DFT-HSE06 gives orthorhombic MgSiN2 (Pna21) an average volume per atom of 11 Å³ per atom. DFT-r2SCAN predicts that intermetallic Nd11Ru4In9 (Cmmm) has an average volume per atom of 26 Å³ per atom. DFT-r2SCAN predicts that the (20-21) surface plane of Ca2ZnGe3 (calcium zinc germanide) (P6/mmm) has an E_vac − E_F of 3.8 eV. r2SCAN+U predicts that BaMn2O4 (barium manganese oxide) (P21/m) has an average volume per atom of 14 Å³ per atom. r2SCAN+U gives kieserite-type NiSeO4·H2O a formation energy per atom of -1.1 eV/atom. r2SCAN+rVV10 predicts that Mg2Zr5O12 (P-1) has a magnetization M of 0.0 Bohr magnetons per atom. DFT-r2SCAN gives La2AgP2O (C2/m) a lattice contribution to the thermal conductivity along a at room temperature (Boltzmann transport, r2SCAN functional) of 1.74 W/(m K), a b-axis κ_l at room temperature obtained by solving the BTE with the r²SCAN functional of 4.54 W/(m K), a lattice thermal conductivity along the c axis at room temperature (BTE, r2SCAN) of 2.28 W/(m K), a phonon MFP at 50% of cumulative κ_L at room temperature from the Boltzmann transport equation with r2SCAN of 35.2 nm, a Tr(κ_L)/3 of the isotopically pure material at room temperature (BTE, r2SCAN functional) of 2.85 W/(m K) and a four-phonon (4ph) share of scattering among the phonons responsible for heat transport at room temperature from the Peierls–Boltzmann equation in r2SCAN of 7.7 %. r2SCAN+rVV10 predicts that NaInS2 (sodium indium sulfide) (I-42d) has a modulus of rigidity (G) of 8 GPa and a modulus of elasticity in tension of 22 GPa. DFT-r2SCAN gives scheelite-type TcAgO4 (I41/a) a magnetization M of 0.0 Bohr magnetons per atom. DFT-r2SCAN predicts that the (111) surface plane of Rb2As3 (rubidium arsenide) (Fmmm) has an ionization potential of 2.8 eV. HSE06+D3 gives InSiS3 (P-31m) a calculated bandgap energy of 2.1 eV. DFT-r2SCAN gives intermetallic PdAu4 (C2/m) a magnetization M of 0.0 Bohr magnetons per atom. DFT-r2SCAN predicts that BaAuZn (P63/mmc) has an average volume per atom of 28 Å³ per atom. DFT-r2SCAN predicts that HfTe (hafnium telluride) (P4/nmm) has an average volume per atom of 26 Å³ per atom. DFT-r2SCAN gives GaAl2N3 (gallium aluminum nitride) (Cmc21) (temperature: 300, grain: 20) a lattice thermal conductivity along the c axis at room temperature (BTE, r2SCAN) of 116.85 W/(m K). DFT-r2SCAN gives intermetallic Ca4Cu (C2/m) a formation energy per atom of 0.0 eV/atom.